DFT results

BEEF-vdW predicts that La12PdAuIn4 (space group P-62m) (-2.25% isotropic strain within the (0001) plane) has a volume of 32 Å³/atom.
MACE-MPA-0 (machine-learned potential) gives EuMg5 (space group C2/m) (remark: doubtful: it relaxed to a cell whose proportions differ from the given one's by over 8%) a bulk modulus of 29 GPa.
r²SCAN predicts that Cu2ZnSi2 (space group C2/m) (+2% biaxial strain in the (001) plane, other dimensions held) has a density of states within about 0.2 eV of the Fermi level of 0.300 states/eV per atom, an energy relative to the unstrained cell of 8.524 meV/atom and a mean in-plane stress, positive in tension of 4.436 GPa.
LDA gives LaCrC2 (space group Amm2) a net magnetic moment of 0.3 μB/atom.